Ba2Gd2Co4O11 [P2/m, #10] by r2SCAN+U => elastic constant C11 247 GPa, elastic constant C12 83.2 GPa, elastic constant C13 80.5 GPa, elastic constant C22 264 GPa, elastic constant C23 129 GPa, elastic constant C33 244 GPa
HfNF [Pmmn, #59] by r2SCAN+rVV10 => hole effective mass along b 0.37 m_e, mh* (∥ a) 0.43 m_e
W2MoMnB4 [Pmm2, #25] by DFT-r2SCAN => intraband plasma frequency 4.78 eV, √⟨v_F²⟩ 5.44 ×10⁵ m/s, resistivity–mean free path product (ρλ) 12.5 ×10⁻¹⁶ Ω m², lowest Drude plasma frequency 4.20 eV, highest plasma frequency ωp in any direction 5.59 eV, ρλ along the most favorable axis 8.67 ×10⁻¹⁶ Ω m²
C7H3OClF2 [P-1, #2] by r2SCAN+rVV10 shifted to the HSE06 gap => static refractive index n(0) 1.78, high-frequency relative permittivity 3.17, index of refraction n for 589 nm light 1.83, birefringence Δn at long wavelengths 0.437, birefringence Δn at 589 nm 0.502, Abbe number 19
Rb2SiS4 [C2/m, #12] by r2SCAN+rVV10 => shortest Si–S bond length 2.06 Å, distance between nearest sulfur atoms 2.10 Å, shortest Rb–S bond length 3.29 Å
Nb2NiSeS4 [Cmcm, #63] by r2SCAN+rVV10 => 3d orbital population per Ni atom (occupied states) 8.7, occupied Ni 3d band center relative to the Fermi level -2.31 eV, 4d orbital population per Nb atom (occupied states) 3.9, 4p orbital population per Se atom (occupied states) 4.3, occupied Se 4p band center relative to the Fermi level -3.90 eV, 3p orbital population per S atom (occupied states) 4.4
Y2NiCoO6 [P2_1/c, #14] by r2SCAN+U => 4d orbital population per Y atom (occupied states) 1.2, mean energy of the filled yttrium 4d states measured from the valence band edge -3.37 eV, 3d orbital population per Ni atom (occupied states) 8.2, mean energy of the filled nickel 3d states measured from the valence band edge -3.05 eV, 3d orbital population per Co atom (occupied states) 6.9, mean energy of the filled cobalt 3d states measured from the valence band edge -3.84 eV
BaIr2Sn2 [I4/mmm, #139] by DFT-r2SCAN => atomic volume 24.1 Å³ per atom
YNiIrSi2 [I-4m2, #119] by DFT-r2SCAN => logarithmic volume derivative of the magnetic moment 3.18, incompressibility K 159 GPa
Cs3TlCl6 [P21/c] by r2SCAN+rVV10 => hole effective mass along b 3.9 m_e, mh* (∥ a) 4.9 m_e, effective hole mass along the ab-plane normal 46 m_e
Nb2PdGa3 [P63/mmc] by DFT-r2SCAN => distance between nearest gallium atoms 2.49 Å, shortest Pd–Ga bond length 2.53 Å, distance between nearest niobium atoms 2.83 Å
W2CrRh9 [P4/mmm, #123] by DFT-r2SCAN => intraband plasma frequency 4.69 eV, √⟨v_F²⟩ 4.06 ×10⁵ m/s, resistivity–mean free path product (ρλ) 10.2 ×10⁻¹⁶ Ω m², lowest Drude plasma frequency 3.86 eV, highest plasma frequency ωp in any direction 5.06 eV, ρλ along the most favorable axis 8.70 ×10⁻¹⁶ Ω m²
RbRu2(P2O7)2 [P-1] by DFT-HSE06 => calculated bandgap 1.09 eV
NiCu [R-3m, #166] by DFT-r2SCAN => atomic volume 10.9 Å³ per atom
Cs2Se5 [P2_12_12_1, #19] by r2SCAN+rVV10 shifted to the HSE06 gap => calculated blueshift of the absorption onset from the bandgap 0.06 eV, lowest photon energy with direct absorption coefficient α_dir ≥ 10 μm⁻¹ 2.15 eV, 589 nm absorption coefficient due to k-conserving transitions 9.4 per μm, maximum theoretical PV efficiency for a 0.5-micrometer-thick absorber (direct absorption only) 26.4 %
Mg3Pd4Si [I4/mmm, #139] by DFT-r2SCAN => elastic constant C11 184 GPa, elastic constant C12 70.3 GPa, elastic constant C13 112 GPa, elastic constant C33 123 GPa, elastic constant C44 65.0 GPa, elastic constant C66 19.1 GPa